Calculated properties

formula & space group & method & result \\
\hline
CuAu$_6$Ga & I4/mmm & r2SCAN & interband ε2 (3 eV) 8.4; interband ε2 (5 eV) 4.9 \\
Sr$_2$Ni$_5$Ge$_4$ & Fmmm & r2SCAN & interband ε2 (0.5 eV) 77; interband ε2 (0.75 eV) 38; interband ε2 (1 eV) 22; interband ε2 (1.25 eV) 13; interband ε2 (1.5 eV) 11; interband ε2 (2 eV) 13 \\
ordered HfTa$_{0.5}$Nb$_{2.5}$ & I4/mmm & r2SCAN & interband ε2 (0.5 eV) 81; interband ε2 (0.75 eV) 40; interband ε2 (1 eV) 36; interband ε2 (1.25 eV) 27; interband ε2 (1.5 eV) 22; interband ε2 (2 eV) 11 \\
iron palladium (FePd) & Pmma & r2SCAN & interband ε2 (0.5 eV) 32; interband ε2 (0.75 eV) 28; interband ε2 (1 eV) 23; interband ε2 (1.25 eV) 21; interband ε2 (1.5 eV) 19; interband ε2 (2 eV) 22 \\
Sr2CaPt2 & P4/mbm & r2SCAN & interband ε2 (0.5 eV) 43; interband ε2 (0.75 eV) 35; interband ε2 (1 eV) 23; interband ε2 (1.25 eV) 18; interband ε2 (1.5 eV) 25; interband ε2 (2 eV) 13 \\
NiRhZn3 & Cmcm & r2SCAN & interband ε2 (3 eV) 9.3; interband ε2 (5 eV) 8.4 \\
Y$_3$AgAl$_3$Sn$_2$ & P$\bar{6}$2m & r2SCAN & interband ε2 (0.5 eV) 30; interband ε2 (0.75 eV) 21; interband ε2 (1 eV) 22; interband ε2 (1.25 eV) 34; interband ε2 (1.5 eV) 35; interband ε2 (2 eV) 21 \\
Sr$_2$Mg$_3$AlSn$_4$ & P$\bar{4}$m2 & r2SCAN & interband ε2 (3 eV) 20; interband ε2 (5 eV) 4.3 \\
ordered Sr$_{0.5}$Ca$_{0.5}$Au$_2$Sn & R$\bar{3}$m & r2SCAN & interband ε2 (0.5 eV) 89; interband ε2 (0.75 eV) 77; interband ε2 (1 eV) 61; interband ε2 (1.25 eV) 37; interband ε2 (1.5 eV) 24; interband ε2 (2 eV) 12 \\
Sc$_4$MgCu$_5$ & P4/mmm & r2SCAN & interband ε2 (3 eV) 8.2; interband ε2 (5 eV) 7.9 \\
IrCu2Zn2 & C2/c & r2SCAN & interband ε2 (0.5 eV) 70; interband ε2 (0.75 eV) 45; interband ε2 (1 eV) 36; interband ε2 (1.25 eV) 34; interband ε2 (1.5 eV) 27; interband ε2 (2 eV) 17 \\
VNi$_6$Pd & P4/mmm & r2SCAN & interband ε2 (3 eV) 13; interband ε2 (5 eV) 5.5 \\
PdCu$_2$Ga$_3$ & Pmc2$_1$ & r2SCAN & interband ε2 (0.5 eV) 106; interband ε2 (0.75 eV) 56; interband ε2 (1 eV) 40; interband ε2 (1.25 eV) 34; interband ε2 (1.5 eV) 25; interband ε2 (2 eV) 23 \\
La6In5Ge & Cmmm & r2SCAN & interband ε2 (3 eV) 11; interband ε2 (5 eV) 7.7 \\
SnSbP & Cm & r2SCAN+rVV10 & interband ε2 (3 eV) 18; interband ε2 (5 eV) 6.9 \\
Nb$_3$Rh$_3$Pd$_2$ & Pmmm & r2SCAN & interband ε2 (0.5 eV) 93; interband ε2 (0.75 eV) 63; interband ε2 (1 eV) 46; interband ε2 (1.25 eV) 52; interband ε2 (1.5 eV) 50; interband ε2 (2 eV) 38 \\